{"compound": "monoclinic hafnium(IV) chloride", "space_group": "P2/c", "system": "calculated at 300 K", "method": "r2SCAN+rVV10", "median vg of heat-carrying phonons along the direction of lowest κ [km s⁻¹]": 1.0, "κ-weighted median phonon lifetime for transport along the least conductive direction [ps]": 9.5}